Calculated properties

DFT (r2SCAN) run on alpha-Al2O3 in R-3c, La on Al's site next to interstitial O, charge 0, C1 symmetry, atom: the defect's O, with 1 O, 1 Al and 1 La as neighbours finished: on-site IFC along the stiffest principal axis (rest of the lattice fixed) = 41.4 eV/Å², self-force constant along the middle principal axis with the rest of the lattice frozen = 24.9 eV/Å², minimum principal value of the onsite force-constant tensor Φii (all other atoms clamped) = 8.68 eV/Å²
DFT (r2SCAN) run on excess Sc atom dissolved in OSG (SiCOH) with 1 methyl : 3 Si, net charge +1, mean of the cells (remark: not checked against measurements; the glass is a bond-switching model; a saddle is unconfirmed; an electronic state is unsure) finished: overall barrier to travel 10 Å from the most stable position = 2.79 eV
HSE06 on r²SCAN geometries run on Ga-Zn-O in the amorphous phase (Ga:Zn at. ratio 1:2), Zn atom (bonded to 4 O; 3.29 Å from the defect) at an O vacancy holding one H (charge +1; as H on metal; the missing O was bonded to 3 Ga; nearest metals Ga at 1.8 Å, Ga at 1.9 Å, Ga at 2.5 Å, Zn at 3.4 Å and Zn at 3.6 Å) (remark: such values missed their lab check; a learned potential made the glass; includes a lasting rearrangement of the glass) finished: ⁶⁷Zn NMR quadrupolar coupling parameter C_Q = -17.2 MHz
DFT (r2SCAN) run on orthorhombic rhodium silicide (RhSi) in Pnma, Ir diffusion by exchange with a vacancy, substitutional on the Rh site, paired with a Rh vacancy, b < a < c setting finished: net atomic charge of Ir from Bader analysis, lowest-energy state = -1.55 e, local magnetic moment on Ir in the most stable configuration = 0 μ_B, ΔV_rel (ground state) = -3.0 Å3, shortest Ir–Si interatomic distance in the most stable configuration = 2.41 Å, shortest Ir–Rh interatomic distance in the most stable configuration = 2.91 Å
DD-r²SCAN run on beta-Ga2O3 in C2/m, Fe on Ga's site next to Li on Ga's site, in its lowest form at each charge (remark: the supercell may bias an open shell's anisotropy; not checked against measurements) finished: strain derivative of the defect formation energy, dE_f/dε, for biaxial tension in the (001) plane, q = -1, EF at the VBM = 0 meV/%, dE_f/dε (uniaxial stress ∥ [100], tensile ε > 0, q = -1, EF = E_VBM) = -13 meV/%
PBEsol on HSE06 geometries run on tetragonal zirconium silicate (ZrSiO4) in I41/amd, complex of a vacancy on the Si sublattice and a vacancy on the O sublattice (V_Si–V_O), charge -1, spin 1/2, about C1 symmetry, nucleus: Zr with 8 O at 1.92 to 2.38 Å, 4.51 Å from the atom with the most spin (remark: this charge is never the stable one; the sign means little, as η is near 1) finished: ⁹¹Zr quadrupole coupling constant CQ = 41.8 MHz
r²SCAN+rVV10 run on initially clean Ru(10-10) after adsorption of 8.7 N atoms per nm², 0.92 nm² slab cell (remark: from a provisional projection; r2SCAN+rVV10's magnetism here may be an artefact) finished: mean N-Ru ICOHP for added N bonded to 3 Ru = -5.02 eV, avg. N-Ru bond order from ICOBI, added N on 3 Ru = 0.74
rev-vdW-DF2 run on Mo(110) with no preadsorbed species, band of the antisymmetric Mo-N stretch of NH2 bonded to two Mo (2 modes per cell) at the reacting site after the step N2H4 → NH2* + NH2* (N2H4 dissociates at its N-N bond), 1.1 nm² per periodic cell (remark: such values missed their lab check in r2SCAN+rVV10; the product may have lower forms) finished: intensity-weighted ⟨ν̃_harm⟩ = 332 cm-1
PBEsol on HSE06 geometries run on beta-silicon nitride, vanadium-on-Si substitution, charge -2, spin 3/2, about Cs symmetry, nucleus: Si with 4 N at 1.64 to 1.75 Å, 3.14 Å from the atom with the most spin finished: Voronoi atomic spin population ρ = 0.025 electrons
DFT-PBEsol run on Q³ α-cristobalite SiO2(101) surface (4.9 SiOH nm⁻²), band of the symmetric C-H stretch of CH3 bonded to C (one mode per cell) at the reacting site after the step O-SiMe3* + ZnEt2 → O-ZnEt* + SiMe3Et (earlier: SiMe3(NMe2) binds at O-H and loses NMe2 as HNMe2), 1.6 nm² per periodic cell (remark: the product may have lower forms) finished: mean bond length ⟨r⟩ of the stretching bonds = 1.104 Å
r²SCAN with a full core hole run on Ga-Zn-O in the amorphous phase (Ga:Zn at. ratio 2:1), O atom (neighbours Ga at 1.83 Å (which has 4 O), Ga at 1.85 Å (4 O), Zn at 1.96 Å (4 O)), pristine structure from quench run 8, 1 eV line broadening, absolute energy scale set by the measured peak of ZnO (remark: not checked against measurements; a learned potential made the glass) finished: σ_peak of the O K-edge absorption (single peak) = 1.05 Mb
DD-PBE0 on HSE06 geometries run on diamond (carbon), complex of substitutional Mg and substitutional Be (Mg_C–Be_C), charge 0, spin 1, about C3v symmetry, nucleus: Mg with 1 Be at 1.90 Å and 6 C at 2.00 to 2.18 Å, part of the defect, 2.0 Å from the atom with the most spin finished: ²⁵Mg NQCC = -16.8 MHz, Voronoi atomic spin population ρ = 0.096 electrons
r²SCAN+rVV10 run on cubic ordered Mg0.75Cd0.25Te in P-43m, Ge-on-Te substitution (Ge_Te), ordered alloy finished: distance between Ge and its nearest neighbor Te in the +4 charge state = 2.82 Å, Ge displacement from the ideal lattice site, charge state +4 = 2.29 Å, distance between Ge and its nearest neighbor Cd in the +2 charge state = 2.55 Å, Ge displacement from the ideal lattice site, charge state +2 = 2.30 Å
hybrid DFT (HSE06) run on alpha-gallium nitride, complex of a vacancy on the N sublattice and a Be-on-Ga substitution (V_N–Be_Ga), charge +1, spin 1/2, about C3v symmetry, nucleus: Ga with 3 N at 1.90 to 1.91 Å, with the most spin, mean of 3 alike (remark: this charge is never the stable one; the isotropic part lacks core polarization) finished: isotropic hyperfine parameter a(⁶⁹Ga) = 158 MHz, axial hyperfine coupling constant b of ⁶⁹Ga (with A∥ = a + 2b) = 35.1 MHz
DFT (r2SCAN) run on molybdenite (molybdenum disulphide) in P63/mmc, complex of an O-on-S substitution and a Cl-on-S substitution (O_S–Cl_S), 2H polytype, at the measured lattice, charge +1, C3v symmetry, atom: the defect's O, with 3 Mo as neighbours finished: Einstein frequency along the stiffest axis (all other atoms fixed) = 496 cm-1, Einstein-oscillator wavenumber ν̃_E for one atom vibrating along its second-stiffest axis in an otherwise rigid lattice = 486 cm-1, single-atom vibrational frequency in the softest direction with all other atoms frozen = 483 cm-1
DFT (r2SCAN) run on a-InGaZnO (In:Ga:Zn = 4:1:1), In atom (bonded to 5 O and 1 H; to 5 O without the defect; 2.09 Å from the defect) at interstitial H (charge -1; as H on metal; nearest metals In at 1.8 Å, In at 2.1 Å, Zn at 3.0 Å, In at 3.1 Å and In at 3.4 Å) (remark: not checked against measurements; a learned potential made the glass; usually not the lowest form at this charge; without the cell's charged background, about 0.2 eV higher per unit of positive charge; with the core hole its sign may differ) finished: initial-state chemical shift of the In 1s binding energy from its mean in the defect-free film = 0.40 eV, initial-state In 1s core-level binding energy shift relative to the same atom in the defect-free structure = -0.26 eV
r²SCAN+rVV10//rev-vdW-DF2 run on reaction Si2H6* + F* → SiH3SiH2* + HF* on Ru/Si-terminated CsCl-type RuSi(110) precovered with 12.3 F per nm², slab cell with a surface area of 0.97 nm² (remark: the same calculation in rev-vdW-DF2 missed its lab check on clean surfaces' barriers; the layer has a lower arrangement that the search missed; the surface itself rearranges; the layer rearranges into a lower form than its reference; may include a further rebuilding of the surface; only an estimate, as no saddle converged; it binds differently on the clean surface) finished: transition-state destabilisation relative to the clean surface, both energies referenced to the gas (positive = less stable) = 2.62 eV
r²SCAN+rVV10 run on porous methylated silica glass (SiCOH) containing two CH3 groups per three Si (modeled by Si27C18O45H54), reaction Si-O + CH3OH → Si-OCH3 + H-O of one molecule with one Si-O bond, at one 1.64 Å bond picked for a low transition state, with the attacked Si bonded to 3 O and 1 C, and the leaving O to 2 Si at an angle of 128° to the bond, before the molecule comes (remark: the glass is a bond-switching model) finished: Bader effective charge of the Si being attacked = 3.14 e, QTAIM charge of the leaving O atom = -1.64 e
hybrid DFT (HSE06) run on V_Si near the Si4O5N2/Si(001) interface, 3.4 Å into the Si from interface 1, at a site bonded to 4 Si (remark: one site in one model; a nearby site is lower; a lower state of another sort isn't counted; not converged with the cell's size; a broken-symmetry spin state; this method missed its lab check) finished: effective Hubbard correlation energy U of the defect at charge -1 = 0.40 eV
r²SCAN ΔSCF run on monoclinic zirconium dioxide in P21/c, complex of a Nb-on-Zr substitution and a Ca-on-Zr substitution (Nb_Zr–Ca_Zr), charge -1, atom: Ca with 7 O at 2.20 to 2.38 Å, part of the defect (remark: such values missed their lab check, which had only other elements) finished: ΔEB(Ca 2p) relative to Ca_Zr (q = -2) = 0.30 eV, initial-state term of ΔEB(Ca 2p) (reference: Ca on the Zr site, defect charge -2) = 0.29 eV, final-state contribution to the Ca 2p core-level shift relative to Ca on the Zr site in charge state -2 = 0.01 eV
PBEsol ΔSCF on HSE06 geometries run on Al2O3/4H-SiC(0001) stack, Al atom (bonded to 1 H at 1.76 Å and 4 O at 1.78 to 1.96 Å; bonded to the added H; 1.6 Å into the amorphous Al2O3 from the interface at the Si face (0001) of 4H-SiC) at interstitial H (charge -1; 2.8 Å into the amorphous Al2O3 from the interface at the Si face (0001) of 4H-SiC) in a stack (remark: atoms' shifts narrowly missed their lab check; one small model of the interface; includes a wider rearrangement of the stack; atoms move off their sites; the frozen core made Al's shifts 12% off in test molecules) finished: Al 2p XPS peak shift toward higher binding energy from the average position inside the amorphous Al2O3 before the defect is introduced = -0.94 eV, initial-state term of the Al 2p XPS chemical shift, measured from the mean peak position within the amorphous Al2O3 layer of the model without the defect = -0.63 eV, Al 2p binding energy shift arising from final-state effects, relative to the average line inside the amorphous Al2O3 in the absence of the defect = -0.31 eV
hybrid DFT (HSE06) run on H_i in the interface region of HfO2 on In-terminated InAs(001), 1.3 Å into the InAs from interface 1, the upper cation-terminated (001) face of InAs against HfO2, bonded to 1 O at charge +1, bonded to 1 O at charge -1 (remark: one site in one model; shallow levels aren't counted; its depth differs with its charge) finished: stable charge from the valence band maximum to the conduction band minimum of InAs = 1 e
HSE06-D3(BJ)//r²SCAN+rVV10 run on H/Si(110) at a coverage of one H on every top-layer Si atom, etch step (*Si)(*SiH)2Si• + CF3I(g) → (*Si)(*SiH)2SiI + CF3(g) (the dangling bond taking I from CF3I), A_cell = 1.25 nm² (remark: not checked against measurements) finished: pre-reaction adsorption energy (negative = favorable) = -0.33 eV, energy of reaction for infinitely separated reactants and products = -0.75 eV, ΔE_rxn from isolated reactants to adsorbed products (before desorption) = -0.87 eV, desorption energy of the gas-phase product = 0.12 eV
r²SCAN+rVV10//rev-vdW-DF2 run on CH2CCHCCH* → CH2CCHC* + CH* on the Sc/Si-terminated ScSi(010) surface (lattice parameters c < a < b) (remark: the same calculation in rev-vdW-DF2 missed its lab check) finished: activation energy (Ea) relative to the adsorbed reactant state = 1.14 eV, ETS − E(gas-phase reactant) = -2.67 eV